Simulation summary

With ωB97X-D3(BJ), we obtain for gaseous Ru(CO)3(NCMe)⁺ (doublet, cation of: (acetonitrile)tricarbonylruthenium) a largest ∠C–Ru–N of 180 °.

Calculations on Si-O bond breaking (Hf silicate cluster: Si(OH)₃-OHf(OH)₃, etchant: H₃PO₄, solvent: water) (microsolvated by 3 extra waters, 1 mol/L etchant, associative route) with ωB97M-V/SMD//B3LYP-D4 (remark: this method missed its lab check; includes the metal's uptake of water; the metal may hold too few waters; forms with a further bridge, which can be much lower, were left out) yield a ΔE_elec of the reactant complex vs. separated reactants of -160.1 kJ/mol, a ΔE_el(separated reactants → TS1, Si–O formation + H transfer) of -92.5 kJ/mol, an E_el(adduct intermediate) − E_el(separated reactants) of -111.1 kJ/mol, an E_el(TS2, Si–O cleavage) − E_el(separated reactants) of -94.8 kJ/mol and a ΔE_el(separated reactants → product complex) of -129.6 kJ/mol.

Calculations on a C atom (bonded to H, 2 C and Mg, and to Hf of the surface) of intact adsorbed MgCp2 on hydroxylated monoclinic HfO₂ (1̄11) facet with 2.3 terminal OH and 2.3 μ-OH groups per nm² (adsorbed at a surface density of 0.76 × 10¹⁴ per cm²) with r2SCAN ΔSCF on r2SCAN+rVV10 geometries (remark: not checked against measurements; partly dissociated, with a bond stretched by over 18%) yield a shift in carbon 1s binding energy from that of carbon bonded to H, 2 C and Mg in gaseous bis(cyclopentadienyl)magnesium of -1.50 eV, an initial-state part of the C 1s shift (relative to C bonded to H, 2 C and Mg in gaseous MgCp2) of -0.20 eV and a final-state (screening) part of the C 1s shift (relative to C bonded to H, 2 C and Mg in gaseous MgCp2) of -1.30 eV.

With r2SCAN, we obtain for a Zn atom (bonded to 4 O; 3.85 Å from the defect) at an O vacancy (charge +2; the missing O was bonded to 1 In and 2 Zn; nearest metals Zn at 2.6 Å, Zn at 2.7 Å, In at 3.1 Å, Zn at 3.5 Å and Ga at 3.6 Å) in a-InGaZnO₄ cooled at a rate of 270 × 10¹² K/s (remark: such values missed their lab check; a learned potential made the glass; includes a lasting rearrangement of the glass) a ⁶⁷Zn C_Q of 24.0 MHz and an asymmetry η_Q of the quadrupole coupling tensor of 0.19.

Calculations on an unsupported 0.47-nm-thick nanosheet with (111) faces, made of cubic Ag (elemental silver) in Fm3̄m (number of atomic layers N = 2) with RPBE on rescaled r2SCAN geometries (remark: this method missed its lab check on elements' work functions) yield a work function Φ of 4.40 eV.

With ωB97X-D3(BJ), we obtain for gaseous SiCl3(NSi2H6)⁻ (doublet, anion of: trichloro(disilylamino)silane) a zero-point energy of 1.718 eV.

Calculations on the reaction Si-N + H2S → Si-SH + H-N of one molecule with one Si-N bond in amorphous Si₄₄N₆₂H₂₆ (a model of SiN:H at 20 at.% H concentration) (at one 1.79 Å bond picked for a low transition state, for a low product and as typical, with the attacked Si bonded to 1 H and 3 N, and the leaving N to 1 H and 2 Si at angles of 109° and 136° to the bond) with r2SCAN+rVV10 (remark: this method missed its lab check on reaction energies; the glass is a bond-switching model; includes a lasting rearrangement of the glass) yield an energy change on reaction, starting from the free gas and the gas-free glass (negative when favoured) of -1.08 eV.

Calculations on an In atom (bonded to 5 O at 2.06 to 2.23 Å) in In-Ga-O in the amorphous phase (In:Ga at. ratio 1:2) (non-defective cell, melt-quench realization 1) with LAK on r2SCAN geometries (remark: such values missed their lab check, which had only other elements; a learned potential made the glass) yield a QCC C_Q for In-115 of 263 MHz.

With r2SCAN+rVV10, we obtain for a short-circuited Cu(001)/Hf₀.₅Zr₀.₅O₂(001)/Cu(001) capacitor with the film in the ferroelectric Pca2_1 phase (8-cation-layer ordered-alloy film, fcc Cu coherently strained to it, single domain, atomically abrupt interfaces, cubic fluorite as the polarization reference, P pointing from layer 1 to the last layer) (remark: not checked against measurements) a PDOS of cation plane 7 at the Fermi level of 0.0085 per eV per cation and a PDOS of cation plane 8 at the Fermi level of 0.15 per eV per cation.

Calculations on MoCl5 adsorbed on bare Mo(110) slab (A = 1.12 nm², P = 10 Pa) with transition-state theory on r2SCAN+rVV10 (remark: a lower, reacted state exists) yield a log10 of the equilibrium fractional coverage by the intact molecule at 250 °C, ignoring reactions of 0.0.

Calculations on an In atom (neighbours O at 2.05, 2.12, 2.13, 2.17 and 2.22 Å; nearest metal Zn at 2.92 Å; 2.35 Å from the defect) at an O vacancy (charge +2; the missing O was bonded to 2 In and 1 Zn; nearest metals Zn at 2.1 Å, In at 2.2 Å, In at 2.3 Å, In at 3.3 Å and Zn at 3.5 Å) in amorphous 2:1:3 indium-gallium-zinc oxide with HSE06 ΔSCF on r2SCAN geometries (remark: not checked against measurements; a learned potential made the glass; without the cell's charged background, about 0.2 eV higher per unit of positive charge) yield a core-electron binding energy shift ΔCEBE of In 3d from the In mean in the defect-free film of -0.06 eV.

With PBEsol + Boltzmann transport with a constant relaxation time, we obtain for cubic Laves phase Au₂Bi (geometry optimized at the r²SCAN level) (remark: the same calculation in r2SCAN missed its lab check on Hall coefficients for a constant mean free path) an ordinary low-field Hall coefficient R_H at 295 K (negative for electrons) of 1.81 ×10⁻¹⁰ m³/C.

With LAK on r2SCAN geometries, we obtain for a Ga atom (bonded to 4 O; 3.71 Å from the defect) at an O vacancy (charge 0; the missing O was bonded to 3 In and 1 Zn; nearest metals Zn at 1.8 Å, In at 1.9 Å, In at 2.1 Å, In at 2.2 Å and In at 3.6 Å) in amorphous In-Ga-Zn oxide (In:Ga:Zn = 2:1:1) (remark: such values missed their lab check; a learned potential made the glass; includes a lasting rearrangement of the glass) a ⁷¹Ga C_Q of -10.9 MHz.

Calculations on S_i at the 30° Shockley partial in cubic Si (elemental silicon) in Fd3̄m (Burgers vector 1/6⟨112⟩, line along ⟨110⟩, glide plane (111), core structure: glide set, with its core atoms paired along the line, one defect per 15.4 Å of line) with HSE06 on r2SCAN geometries (remark: the same calculation in r2SCAN missed its lab check) yield a dislocation binding energy of the defect with charge 0, positive if attractive of 1.80 eV.

With r2SCAN, we obtain for the coherent twin interface on the (101̄1) plane in hexagonal Cd (cadmium metal) in P6₃/mmc (after shear displacement parallel to the boundary plane, starting from the ideal structure) (remark: not checked against measurements; the crystal is soft or unstable, so it depends on the cell's height) a fault energy per unit area of 117 mJ/m².

Calculations on the point defect Sn_Ti in cubic strontium titanium oxide in Pm3̄m with r2SCAN (remark: this charge state isn't settled) yield a d_NN(Sn–O) at q = 0 of 2.01 Å and a Sn displacement from the ideal lattice site, charge state 0 of 0.00 Å.